First-principles data

Within PBEsol, NbZr2HfO8 in P-4m2, No. 115 (-3% equibiaxial strain in (110)) is found to have an E_strain of 29.02 meV per atom and an average in-plane normal stress (+ tensile, − compressive) of -15.02 GPa.
Ge3Si in P3m1 (-0.75% biaxial strain in the (0001) plane) was studied in rSCAN, where its E_strain equals 1.623 meV per atom and its average in-plane normal stress (+ tensile, − compressive) equals -1.556 GPa.
Within PBEsol, NaTlSb2Se4 in C2/m (+2% uniaxial strain along [001]) is found to have an E_strain of 1.491 meV per atom and a σ_uniaxial (tensile > 0) of 0.925 GPa.
Within PET-OMat-S (machine-learned potential), MoW in Amm2, No. 38 (uniaxial [010] strain of -0.75%) is found to have an E_strain of 1.142 meV per atom and a σ_uniaxial (tensile > 0) of -2.968 GPa.
Within Tersoff (force field), SiO2 in P6_222, No. 180 (uniaxial [1-100] strain of -4.5%) is found to have an E_strain of 7.373 meV per atom and a σ_uniaxial (tensile > 0) of -3.465 GPa.
Within Stillinger-Weber (force field), a sheet of WMoSe4 (+1% biaxial strain in its plane) is found to have an E_strain of 2.919 meV per atom and a mean in-plane stress (σ_xx + σ_yy)/2 (negative in compression) of 1.424 N/m.
NbTi2N3 in I4/mmm, No. 139 (+2.25% biaxial strain in (001), no Poisson relaxation) was studied in PET-OMat-S (machine-learned potential), where its E_strain equals 20.15 meV per atom and its average in-plane normal stress (+ tensile, − compressive) equals 13.34 GPa.
rock-salt SnSb in Fm-3m (+2.4% biaxial strain in the (001) plane) was studied in SevenNet-l3i5 (machine-learned potential), where its E_strain equals 11.51 meV per atom and its average in-plane normal stress (+ tensile, − compressive) equals 2.455 GPa.
Within PBE, MoW2Si6 in Fmmm, No. 69 (uniaxial [010] strain of -0.8%) is found to have an E_strain of 1.417 meV per atom and a σ_uniaxial (tensile > 0) of -4.051 GPa.
Hf2SSe3 in P3m1, No. 156 (-2% equibiaxial strain in (0001)) was studied in rev-vdW-DF2, where its E_strain equals 9.462 meV per atom and its average in-plane normal stress (+ tensile, − compressive) equals -3.212 GPa.
Within SevenNet-l3i5 (machine-learned potential), Al3Ni3WTi in R3m, No. 160 (sheared by +3.6% between the [11-20] and [0001] axes) is found to have an E_strain of 2.084 meV per atom and a shear stress of 1.373 GPa.
Within MEAM (force field), Ni5Co4Fe2Mn in Pmm2, No. 25 (+1.6% biaxial strain in (001), no Poisson relaxation) is found to have an E_strain of 7.276 meV per atom and an average in-plane normal stress (+ tensile, − compressive) of 6.241 GPa.
Within Vashishta (force field), zinc-blende InP in F-43m (-0.75% uniaxial strain along [110]) is found to have an E_strain of 0.373 meV per atom and a σ_uniaxial (tensile > 0) of -0.632 GPa.
1T-SnSe2 in P-3m1 (+4.5% shear strain between [11-20] and [1-100]) was studied in MACE-MPA-0+D3(BJ) (machine-learned potential), where its E_strain equals 4.906 meV per atom and its shear stress equals 1.356 GPa.
Within revPBE, GaCuSeTe in I2_12_12_1, No. 24 (+2% equibiaxial strain in (001)) is found to have an E_strain of 4.094 meV per atom and an average in-plane normal stress (+ tensile, − compressive) of 1.168 GPa.
Within PET-MAD-S 1.6 (machine-learned potential), Nb2AsP in Cm, No. 8 (uniaxial [100] strain of -4.5%) is found to have an E_strain of 20.31 meV per atom and a σ_uniaxial (tensile > 0) of -9.157 GPa.